According to PBE+D3(BJ), selenium-site chlorine (ClSe) (site 1 of 2) in γ-indium monoselenide (substitution level 1/14) has a substitutional energy of 0.43 eV.